r2SCAN run on wurtzite GaN (P63mc), Al on Ga's site next to Be on Ga's site, net spin 1 μB at charge 0 and 0 μB at charge -1 (remark: one charge would lose its carrier to a band; such values missed their lab check) finished: effective phonon energy (charge 0, along the 0/-1 configuration coordinate) = 27 meV, relaxation energy (charge -1, from the geometry of charge 0) = 0.99 eV, Huang Rhys factor (charge -1, from the geometry of charge 0) = 18, effective phonon energy (charge -1, along the 0/-1 configuration coordinate) = 51 meV, emission width at 0 K (electron capture at charge 0) = 0.47 eV
DD-r²SCAN run on anatase TiO2 (I41/amd), Mg on Ti's site, net spin 2 μB at charge +2 and 1 μB at charge +1 (remark: the same atoms are lower as another defect; such values missed their lab check) finished: effective phonon energy (charge +2, along the +2/+1 configuration coordinate) = 41 meV, relaxation energy (charge +1, from the geometry of charge +2) = 1.46 eV, Huang Rhys factor (charge +1, from the geometry of charge +2) = 28, effective phonon energy (charge +1, along the +2/+1 configuration coordinate) = 47 meV, emission width at 0 K (electron capture at charge +2) = 0.65 eV